Compound; Symmetry; Case; Method; Remark; Result
the reaction Al(CH3)3* → Al(CH3)2* + CH3* on Al-terminated RuAl(100) precovered with 6.5 CH3 per nm²; -; 1.07 nm² cell; RPBE//rev-vdW-DF2; "the layer rearranges into a higher form than its reference, and a lower one may exist; an adsorbed state may be short-lived; only an estimate, as no saddle converged"; activation barrier for the back reaction starting from separately adsorbed products 0.66 eV
8-formula-unit SrZrO₃ perovskite supercell with 2 Sn substituted for Zr; -; one quasi-random cell, stress-free, space group P21/m, pseudocubic axes a ≤ b ≤ c; GGA-PBEsol; the same calculation in PBEsol on the r2SCAN+rVV10 structure missed its lab check; "aa component of the electronic dielectric tensor 4.54; b-axis optical permittivity 4.58; high-frequency dielectric constant along c 4.58"
Au2 Ca1; Imma, No. 74; -; LAK; not checked against measurements; "specific Sharvin conductance, (001) plane 0.478 ×10¹⁵ S/m²; specific Sharvin conductance, (100) plane 0.507 ×10¹⁵ S/m²; specific Sharvin conductance, (010) plane 0.354 ×10¹⁵ S/m²; specific Sharvin conductance, (110) plane 0.497 ×10¹⁵ S/m²; specific Sharvin conductance, (101) plane 0.504 ×10¹⁵ S/m²; specific Sharvin conductance, (011) plane 0.422 ×10¹⁵ S/m²"
W/o-Hf₀.₅Zr₀.₅O₂/W stack in short circuit ((001)-oriented Pca2_1 film, (110)-oriented metal); -; 8 cation planes thick, ordered alloy, bcc W strained to fit the film, abrupt single-domain model, polarization counted from cubic fluorite, with Sc in place of all the outermost cations and 1/2 O removed for each outermost cation at its top interface; LDA on r²SCAN+rVV10 geometries; "not checked against measurements; such voltages were far off in lab checks, mostly with the wrong sign"; built-in voltage (ΦBn,top − ΦBn,bottom)/q at D = 0 -0.12 V
TiCpCl3 adsorbed on Si/Ti-terminated Ti5Si3(0001); -; -; detailed balance with unit sticking on r²SCAN+rVV10//rev-vdW-DF2; "the same calculation in rev-vdW-DF2 missed its lab check on binding energies; run without spin, with rev-vdW-DF2's change with spin added; the program warned about an electronic state"; "log10 of the desorption rate constant in s⁻¹ at 200 °C -9.5; log10 of the desorption rate constant in s⁻¹ at 300 °C -4.7; log10 of the desorption rate constant in s⁻¹ at 400 °C -1.4"
tetragonal Hf₀.₅Zr₀.₅O₂ in P42/nmc with La at 6.25% and Gd at 6.25% of the cation sites and O vacancies at 3.12% of the O sites for charge neutrality; -; stress-free, one quasi-random Hf14Zr14La2Gd2O62 cell; r²SCAN+rVV10; -; "average QTAIM atomic charge of La 2.15 e; average QTAIM atomic charge of Hf 2.73 e; average QTAIM atomic charge of Zr 2.69 e; average QTAIM atomic charge of Gd 2.22 e; average QTAIM atomic charge of O -1.36 e"
gaseous GeF2(OH)2; -; name: difluorodihydroxygermane; binary-encounter-Bethe (BEB) theory on G0W0 levels//ωB97X-D3(BJ); not checked against measurements; "Maxwell-averaged electron ionisation rate coefficient ⟨σv⟩ at Te = 2 eV 3.6e-17 m³/s; Maxwell-averaged electron ionisation rate coefficient ⟨σv⟩ at Te = 3 eV 5.3e-16 m³/s; Maxwell-averaged electron ionisation rate coefficient ⟨σv⟩ at Te = 5 eV 5.5e-15 m³/s; Maxwell-averaged electron ionisation rate coefficient ⟨σv⟩ at Te = 10 eV 4e-14 m³/s"
single Cu adatom on monolayer h-BN under 1.5% of biaxial tension; -; -; transition-state theory on r²SCAN+rVV10; "this method missed its lab check on barriers; only a scale, as the barrier is under 3 kT"; k_hop per path along the easiest direction (T = 400 °C) 1.4e+11 s⁻¹
bare Al(111); -; ordered monolayer of the phosphonic acid C4H11O3P (R-PO(OH)2 → RPO3* + H2, R = butyl); BEEF-vdW on rev-vdW-DF2 geometries; "this kind of calculation missed its lab check; at one density or more, the molecules pull a cation off the surface, and may etch it"; grafting density giving the lowest per-molecule energy (of 3.63, 4.15 and 4.84) 4.84 molecules/nm²
an SnS-type monolayer of SnSe; -; at -2% strain along the zigzag axis with the other axis held, in a form that is relaxed from a start with the two planes slid opposite ways, and the metals close together between the chalcogens, on the polar form's lattice; GGA-PBEsol; "not checked against measurements; it has no polar well"; energy referenced to the polar state 288.66 meV per 4-atom cell
bare InAs(110); -; etch step Br2(g) → Br (on 1 As) + Br (on 1 In) (Br2 breaking its Br-Br bond), 1.57 nm² cell; transition-state theory on r²SCAN+rVV10; "not checked against measurements; a barrierless path may exist; the saddle may be that of another motion"; "log10 of the elementary-step rate constant in s⁻¹ from the adsorbed state at T = 25 °C 11.4; log10 of the elementary-step rate constant in s⁻¹ from the adsorbed state at T = 250 °C 11.8; log10 of the elementary-step rate constant in s⁻¹ from the adsorbed state at T = 600 °C 12.1"
amorphous In-Ga oxide (In:Ga = 1:5); -; "Ga atom (bonded to 4 O; 2.94 Å from the defect) at interstitial H (charge -1; as a hydroxyl; nearest metals Ga at 2.2 Å, Ga at 2.3 Å, Ga at 2.3 Å, Ga at 2.6 Å and Ga at 2.7 Å)"; HSE06 on r²SCAN geometries; "such values missed their lab check; a learned potential made the glass; metals trap two of the electrons, and in HSE06 such forms are almost never as stable as charge +1; includes a lasting rearrangement of the glass; the sign means little, as η is near 1"; ⁷¹Ga quadrupole coupling constant (C_Q) -20.7 MHz
zincblende ZnSe; F-43m, No. 216; complex formed by the H interstitial and In replacing Zn, charge 0, C3v symmetry, local vibrational mode: the highest of 2, mainly a stretch of In-H; HSE06 at r²SCAN's lattice; -; harmonic vibrational frequency (64-site supercell, single k-point) 1518 cm⁻¹
amorphous SiO₂ surface model (OH coverage = 4.1 nm⁻²); -; "band of the antisymmetric C-H stretch of CH2 bonded to C and O (mixed with the antisymmetric C-H stretch of CH3 bonded to C; one mode per cell) at the reacting site after the step O-H* + SiMe3(OEt) → O-SiMe2(OEt)* + CH4, 1.5 nm² cell"; rev-vdW-DF2; "not checked against measurements; one small patch, and a learned potential made the glass; the product may have lower forms"; IR band intensity per simulation cell (electric field along the surface normal) 0.3 km/mol
amorphous oxide of Ga and Zn in the atomic ratio 5:1; -; "Ga atom (bonded to 4 O; to 5 O without the defect; 3.37 Å from the defect) at an O vacancy with one H 2.9 Å away (charge -1; as H on metal; the missing O was bonded to 3 Ga; the metals nearest to the vacant site are Ga at 1.6 Å, Ga at 1.6 Å, Ga at 2.1 Å, Ga at 3.4 Å and Ga at 3.4 Å)"; LAK on r²SCAN geometries; "such values missed their lab check; a learned potential made the glass; metals trap two of the electrons"; ⁷¹Ga quadrupole coupling constant (C_Q) 16.8 MHz
interstitial H near the interface of HfO2 on Ga-terminated GaAs(001); -; 2.5 Å into the GaAs from interface 2, the lower cation-terminated (001) face of GaAs against HfO2, bonded to 1 As at charge +1, bonded to 1 Ga at charge -1; HSE; "one site in one model; a metastable level; this method missed its lab check; includes rebonding"; "vertical charge transition level above the GaAs VBM (charge 0 → -1) 1.81 eV; reorganization energy in the final charge state, q = 0 → -1 1.56 eV; 1D configuration coordinate offset ΔQ, charge states 0/-1 12.5 amu^½ Å"